Simulation summary

Within LDA+U, CdZrSeO6 (P312) (on the lattice of CdTiSeO6) (remark: without LO-TO splitting) is found to have an ω_max(Γ) of 738 cm-1.
cubic CGaGd₃ (Pm-3m) was studied in r²SCAN (remark: without LO-TO splitting), where its ω_max(Γ) equals 276 cm-1.
Ge3STe5 (P3m1) (on the lattice of Zr3STe5) was studied in r²SCAN+rVV10 (remark: without LO-TO splitting), where its ω_max(Γ) equals 254 cm-1.
Cs2Ag3H5 (C2/m) (on the lattice of Cs2Na3H5) was studied in PBEsol (remark: without LO-TO splitting), where its ω_max(Γ) equals 1524 cm-1.